evGW@r²SCAN predicts that 4H-ZnS [P63mc] (at 5 GPa) has a calculated energy band gap of 4.33 eV. In the lab, ZnS (4H, P63mc) at ambient pressure shows a band gap of 3.85 eV. HISS predicts that ZrTi3N2 [Amm2] has a calculated energy band gap of 0.00 eV.